Computed values

Q: What does DFT-HSE06 give for HgSn(BO<sub>3</sub>)<sub>2</sub> in R-3?
A: The calculated band gap is 3.57 eV.

Task: estimate the r2SCAN+U result for TiV2O5 in C2/c (remark: the magnetic order is undecided).
Answer: net magnetization 0.50 μB per atom

Task: estimate the r2SCAN+U result for MgNi7Al16O32 in Cm.
Answer: site magnetic moment (max.) 1.67 μ_B, magnetic polarization J 0.04 T and energy by which FM order is favored over the best competing order -2 meV per magnetic atom

Q: What does r2SCANh give for sulvanite-type Cu<sub>3</sub>TaSe<sub>4</sub>?
A: The formation energy is -0.66 eV per atom.